DFT results

We ran r²SCAN on C$_4$NZr$_5$ (Immm) and found that its E$_f$ is -1.29 eV atom⁻¹.

When AgNiPt$_2$ (R$\bar{3}$m) is calculated with PET-OMat-S (machine-learned potential), the E$_f$ is -0.05 eV atom⁻¹.

When GeSnTe$_2$ (Cm) is calculated with HSE (remark: doubtful: it includes the strain energy of another functional's geometry), the E$_f$ is -0.14 eV atom⁻¹.

When BaO3Ti (P4mm) is measured, the formation enthalpy is -394.8 kcal/mol, or -3.424 eV/atom. We ran r²SCAN on BaO$_3$Ti (C222$_1$) and found that its E$_f$ is -3.41 eV atom⁻¹.

When IrPtSi (F$\bar{4}$3m) is calculated with GGA-PBEsol, the E$_f$ is -0.68 eV atom⁻¹.

We ran LDA on Ga$_3$S$_4$Tl (I422) and found that its E$_f$ is -0.60 eV atom⁻¹.

When TiRuIrAl (F-43m) is calculated with MACE-MPA-0 (machine-learned potential), the E$_f$ is -0.94 eV atom⁻¹.

We ran MS-PBEl on PPdSr (P$\bar{6}$m2) (remark: doubtful: it includes the strain energy of another functional's geometry) and found that its E$_f$ is -0.98 eV atom⁻¹.